{"compound": "the Σ51 (117)[1-10] symmetric tilt grain boundary in fluorite CoSi2", "method": "r2SCAN meta-GGA", "remark": "may depend on the cell's size", "shortest Co-Co distance [Å]": 2.56, "shortest Co-Si distance [Å]": 2.17, "shortest Si-Si distance [Å]": 2.29}
{"compound": "PbBr2⁺ formation from gas-phase PbBr3 (e⁻ + PbBr3 → PbBr2⁺ + Br + 2e⁻)", "method": "PBE0-D3(BJ)//ωB97X-D3(BJ)", "remark": "not checked against measurements", "thermochemical threshold energy at 0 K [eV]": 10.20}
{"compound": "individual Cu atom on a free-standing 1H-MoTe2 membrane with a single-atom Mo vacancy", "system": "initial adsorption site, periodic layer of 62 atoms per supercell", "method": "HSE06+rVV10 on r2SCAN+rVV10 geometries", "highest filled level relative to the vacuum (on the atom's side) [eV]": -5.08, "lowest empty level relative to the vacuum (on the atom's side) [eV]": -4.27}
{"compound": "amorphous In-Ga-Zn-O (In:Ga:Zn = 4:2:3)", "system": "O atom (bonded to 2 In and 1 Zn; to 1 In, 1 Ga and 1 Zn without the defect; 2.52 Å from the defect) at an O vacancy holding one H (charge -1; as H on metal; the missing O was bonded to 1 In, 1 Ga and 1 Zn; nearest metals Zn at 1.8 Å, In at 1.8 Å, In at 2.8 Å, In at 2.9 Å and Ga at 3.1 Å)", "method": "r2SCAN meta-GGA", "remark": "not checked against measurements; a learned potential made the glass; metals trap two of the electrons, and in HSE06 such forms are almost never as stable as charge +1; without the cell's charged background, about 0.2 eV higher per unit of positive charge; with the core hole its sign may differ", "initial-state O 1s binding-energy shift (relative to its element's mean in the defect-free film) [eV]": -0.46, "initial-state O 1s binding-energy shift (relative to the same atom without the defect) [eV]": -0.51}
{"compound": "c-boron nitride", "system": "O_N–Vac_B, most stable geometry for each charge state", "method": "HSE06 hybrid DFT", "remark": "not checked against measurements", "lowest principal value of the elastic dipole (positive if it expands the crystal) (charge -1, Fermi level at the valence band top) [eV]": -2.7, "middle principal value of the elastic dipole (positive if it expands the crystal) (charge -1, Fermi level at the valence band top) [eV]": 5.3, "highest principal value of the elastic dipole (positive if it expands the crystal) (charge -1, Fermi level at the valence band top) [eV]": 5.8}
{"compound": "a-InGaZnO (In:Ga:Zn = 2:2:1) with one O atom replaced by N", "system": "host O site (original neighbors: Ga 1.83 Å, Zn 1.99 Å, In 2.18 Å), Fermi level: CBM, references: 1/2 N2, 1/2 O2", "method": "HSE06 hybrid DFT", "remark": "a learned potential made the glass; not checked against measurements, and a related check on crystals missed; one site in one model", "formation energy (charge +1) [eV]": 5.67, "formation energy (charge -1) [eV]": 4.09}
{"compound": "reaction Rh(CO)(g) + e⁻ → Rh⁻(g) + CO⁺(g) + e⁻", "method": "r2SCAN-D4//ωB97X-D3(BJ)", "remark": "not checked against measurements; an atom's spin-orbit lowering may be too small", "thermochemical threshold energy at 0 K [eV]": 15.24}
{"compound": "isolated neutral Ga–Au atom pair", "system": "lowest electronic state found, head-on collision, vs. center-of-mass energy", "method": "scalar-relativistic r2SCAN", "remark": "not checked against measurements", "distance of closest approach (at 1000 eV) [Å]": 0.672, "distance of closest approach (at 3000 eV) [Å]": 0.4969}
{"compound": "NbSi2", "space_group": "P6422", "system": "(10-11) surface, outer planes as cut: Si/NbSi/Nb/NbSi at depths of 0.0/0.5/1.1/1.7 Å", "method": "r2SCAN+rVV10//rev-vdW-DF2", "remark": "not checked against measurements", "surface energy (at mid-range chemical potentials) [J/m²]": 2.4}
{"compound": "gallium monophosphide", "space_group": "F-43m", "system": "shear displacement of 1/2[1-10] across the (111) slip plane, shuffle set, normal strain of +3% (positive = tensile), energies as enthalpies at that constant normal stress", "method": "r2SCAN meta-GGA", "remark": "not checked against measurements", "unstable stacking fault energy (relaxed only along the normal) [mJ/m²]": 1540, "fraction of the slip at the energy's maximum (relaxed only along the normal)": 0.5, "greatest restoring stress (relaxed only along the normal) [GPa]": 13.24}
{"compound": "N on Si's site near the interface of SiO2 on Si(001)", "system": "at a depth of 2.8 Å in the Si from interface 1", "method": "HSE06 hybrid DFT", "remark": "one site in one model; shallow levels aren't counted; includes a wider rearrangement of the stack", "stable charge with the Fermi level at the VBM of Si [e]": 1, "stable charge with the Fermi level at the CBM of Si [e]": -1}
{"compound": "3C-SiC", "space_group": "F-43m", "system": "interstitial Ar", "method": "DD-RSH-CAM", "distance from the Ar atom to its nearest neighbour, C (charge +2) [Å]": 1.74, "distance from the Ar atom to its nearest neighbour, C (charge +1) [Å]": 1.74, "distance from the Ar atom to its nearest neighbour, C (charge 0) [Å]": 1.75}
{"compound": "the gas-phase ion-pair formation e⁻ + Hf(GeH3)Cl3 → Hf(GeH3)Cl2⁺ + Cl⁻ + e⁻", "method": "PBE0-D3(BJ)//ωB97X-D3(BJ)", "remark": "not checked against measurements", "thermochemical threshold energy at 0 K [eV]": 9.17}
{"compound": "the reaction Ti(CH3NCH2)(N(CH3)2)Cl2* → Ti(N(CH3)2)Cl2* + CH3NCH2* on Si/Ti-terminated C54-TiSi2(131) (axes a < b < c)", "method": "harmonic transition-state theory on RPBE//rev-vdW-DF2", "log10 of the forward rate constant in s⁻¹ (200 °C)": 10.2, "log10 of the forward rate constant in s⁻¹ (300 °C)": 10.7, "log10 of the forward rate constant in s⁻¹ (400 °C)": 11.0, "log10 of the backward rate constant in s⁻¹ (300 °C, per site at unit coverages)": 0.7}
{"compound": "niobium trialuminide", "space_group": "I4/mmm", "system": "(103) facet, outer planes as cut: Al/Al/Nb/Al at depths of 0.0/0.6/1.2/1.7 Å, axes: 3.8 × 3.8 × 8.6 Å", "method": "RPBE//rev-vdW-DF2", "remark": "not checked against measurements", "surface energy (at mid-range chemical potentials) [J/m²]": 1.9}
{"compound": "gaseous HfH3", "system": "name: hafnium trihydride", "method": "binary-encounter-Bethe (BEB) theory on Hartree-Fock orbitals with an ωB97M-V threshold", "remark": "not checked against measurements; Hartree-Fock's electronic state may differ from DFT's", "peak total electron-impact ionization cross section [Å²]": 6.69, "electron energy at the peak of the ionization cross section [eV]": 56}
{"compound": "a-InGaZnO4 obtained at a quenching rate of 270 K ps⁻¹", "system": "Ga atom (bonded to 4 O at 1.80 to 1.91 Å) (the higher in coupling of 2 such), defect-free, melt-quenched sample 7", "method": "HSE06 on r2SCAN geometries", "remark": "such values missed their lab check; a learned potential made the glass", "quadrupole coupling C_Q of ⁷¹Ga [MHz]": 25.1}
{"compound": "diamond (carbon)", "system": "point defect Si_C, uncharged defects, concentration 1×10^20 cm^-3", "method": "PBEsol (partly with r2SCAN force constants) + T-matrix and Boltzmann transport", "remark": "the same calculation in r2SCAN missed its lab check", "lattice thermal conductivity at 300 K (with only the defect's mass change) [W/(m K)]": 1070, "lattice thermal conductivity at 300 K (with only the defect's force-constant change) [W/(m K)]": 1240}
{"compound": "electron-impact ion-pair formation from gas-phase Zn(NCO)2 yielding Zn(NCO)⁺ and NCO⁻", "method": "CCSD(T)//ωB97X-D3(BJ)", "remark": "not checked against measurements", "thermochemical threshold energy at 0 K [eV]": 9.88}
{"compound": "Cl-terminated Si(001)-(2×1) under −3.0% in-plane strain", "system": "reaction GeH4(g) + Cl* → H* + GeH3Cl(g) (exchange with a surface group; the two bonds swap partners) at a surface Si atom, lateral cell area of 2.22 nm²", "method": "transition-state theory on ωB97M-V//r2SCAN+rVV10 with a CCSD(T) cluster correction", "remark": "not checked against measurements", "log10 of the rate of crossing the barrier in s⁻¹ (from the gas at 1 Torr, per free site, 400 °C)": -10.6, "log10 of the rate of crossing the barrier in s⁻¹ (from the gas at 1 Torr, per free site, 600 °C)": -7.4, "log10 of the rate of crossing the barrier in s⁻¹ (from the gas at 1 Torr, per free site, 800 °C)": -5.4, "log10 of the rate of crossing the barrier in s⁻¹ (from the gas at 1 Torr, per free site, 1000 °C)": -4.0}
{"compound": "Bi-substituted Si (Fd-3m, dopant site fraction 3.12%, dopant density 1.5×10²¹ cm⁻³)", "system": "periodic charge-neutral doping, pristine r2SCAN lattice constants, SOC not included", "method": "r2SCAN meta-GGA", "remark": "the same calculation in HSE06 missed its lab check", "computed change in the band gap on doping (between the host-like band edges) [eV]": -0.113}
{"compound": "copper", "space_group": "Fm-3m", "system": "decohesion at a (111) layer of selenium atoms substituting for copper, selenium sheet concentration 4.52/nm², equivalent to 1 in every 4 primitive planar cells, neutral supercell, split at an interlayer distance of 2.06 Å", "method": "r2SCAN meta-GGA", "remark": "not checked against measurements", "relaxed work of separation (both faces together) [J/m²]": 1.734}
{"compound": "the gas-phase dissociation SiMe(NH2)3 → Si(NH2)3 + CH3", "method": "CCSD(T)//ωB97X-D3(BJ)", "remark": "not checked against measurements", "bond dissociation energy at 0 K [eV]": 4.03}
{"compound": "Ga-doped, O-deficient tetragonal ZrO2 (P42/nmc) with Ga on 6.25% of cation sites and compensating vacancies on 1.56% of O sites", "system": "in-plane lattice fixed to the polar phase's (111) plane at 0% biaxial strain, most stable orientation of this phase, one Zr30Ga2O63 special quasirandom structure", "method": "r2SCAN+rVV10", "remark": "not checked against measurements", "mean optical permittivity": 5.02}